{"compound": "monoclinic HfO2", "space_group": "P21/c", "system": "La on Hf's site next to Mg on Hf's site", "method": "HSE06 hybrid DFT", "remark": "the host may rearrange around La_Hf–Mg_Hf(-1)", "binding energy (positive if they attract) (La_Hf(-1) + Mg_Hf(0) → La_Hf–Mg_Hf(-1)) [eV]": 0.97}